Formula & Theory & Remark & low-frequency dielectric constant \\
\hline
glassy Te₀.₅Ge₀.₃₄Se₀.₁₆ & r²SCAN & a learned potential made the glass & 19.7 \\
glassy Si₀.₅₇Al₀.₃₇B₀.₀₆O₁.₇₈ & r²SCAN & a learned potential made the glass & 4.83 \\
glassy Zr₀.₇Si₀.₂Al₀.₁O₁.₉₅ & r²SCAN & a learned potential made the glass & 16.5 \\
glassy silicon magnesium oxynitride (Mg/(Si+Mg) = 0.23, N/(N+O) = 0.38) & r²SCAN & a learned potential made the glass & 7.65 \\